DFT results

crystal & space group & case & functional & remark & maximum atom-resolved spin moment [Bohr magnetons] \\
\hline
double perovskite LiLa2MoO6 & - & V(Mo)×, supercell of 40 atoms & PBEsol & doubtful: two programs disagree under PBEsol & 0.452 \\
LiLa2FeO6 & R-3, no. 148 & - & BLYP+U & not the ground state & 2.800 \\
Mn2CoAl & F-43m, no. 216 & - & BEEF-vdW & doubtful: the moment doesn't fit the electron count, so bands are partly filled on this k-mesh & 3.213 \\
Ta2SnO6 & C2/c, no. 15 & Ga(Sn), substitution level 1/4 & r2SCAN & doubtful & 0.187 \\